Formula; Symmetry; System; Method; Result
lanthanum yttriate; -; (010) surface slab, approximately 8 Å thick, indexed in the ordered unit cell, with Sc on the outermost La sites; r2SCAN; conduction band minimum below the vacuum level 1.78 eV
HfTiSi₂(110) surface; P2₁/m; 9.0 Å thick film; r2SCAN; density of states within about 0.2 eV of the Fermi energy 0.660 states/eV per atom